With r2SCAN+SOC, we obtain for the Sc<sub>2</sub>InS (11-20) surface in R3m, No. 160 (5.3 Å film) a WF of 3.31 eV.